Calculated properties

r2SCAN meta-GGA predicts that cubic PaTiTc$_{2}$ in Fm$\bar{3}$m has a bulk modulus K of 179 GPa. r2SCAN meta-GGA gives orthorhombic AgInSnS$_{4}$ in Imma a bulk modulus K of 71 GPa. r2SCAN meta-GGA gives rhombohedral MgZr$_{2}$ in R$\bar{3}$m a bulk modulus K of 72 GPa. r2SCAN meta-GGA predicts that Gd3BiMo6O24 in P1 has a bulk modulus K of 69 GPa.